Computed values

Crystal; Space group; Case; Method; net atomic charge of Al from Bader analysis, lowest-energy state [e]; m_Al, lowest-energy state [Bohr magnetons]; Relaxation volume Ω_rel of the lowest-energy state [Å³]; Closest Al-Ni contact in the lowest-energy structure [angstrom]; Closest Al-Si contact in the lowest-energy structure [angstrom]
dinickel silicide (Ni2Si); #62; vacancy-assisted Al migration, Ni-substitutional, in a pair with V_Ni, axes chosen so that c > a > b; DFT-r2SCAN; 2.20; 0; -0.7; 2.43; 2.51